First-principles data

tetragonal Au3RhY4 (P4/mmm)
functional: r2SCAN
plasma energy: 5.21 eV
RMS Fermi velocity: 6.42 ×10⁵ m/s
product of resistivity and mean free path: 12.4 ×10⁻¹⁶ Ω m²
minimum plasma energy ħω_p: 5.00 eV
largest principal value of ω_p: 5.31 eV
product of bulk resistivity and mean free path (ρ_0λ) along the optimal axis: 11.6 ×10⁻¹⁶ Ω m²